Simulation summary

According to rev-vdW-DF2, Ti(CH3CH(CH3)O)4* → Ti(CH3CH(CH3)O)3* + CH3CH(CH3)O* on the Al-terminated Al3Ti(110) surface has a Ti-O bond length in the transition state (breaking bond) of 2.98 Å, a magnitude of the TS imaginary frequency with the slab atoms held fixed of 153 cm⁻¹, a net charge on the adsorbate at the saddle point (Bader partitioning) of -2.11 e and a ZPE correction to Ea,fwd of -0.04 eV.